Calculated properties

formula	space group	method	remark	net spin moment [μ_B/atom]
Cs2CoCl4F2	I4/mmm, No. 139	hybrid DFT (HSE06)	doubtful: the cell isn't fully relaxed	0.11